Rb4SnPtBr12 (P-3m1) by SevenNet-0 (machine-learned potential) => volume per atom 37 Å³ per atom